Simulation summary

* CoPt<sub>4</sub>Ni<sub>4</sub> (I4/mmm, #139): r2SCAN a 7.964 Å, lattice parameter c 3.690 Å, ρ 15.24 g/cm³, ⟨d<sub>NN</sub>⟩ 2.587 Å, average nearest-neighbor distance around Pt (CN = 12) 2.650 Å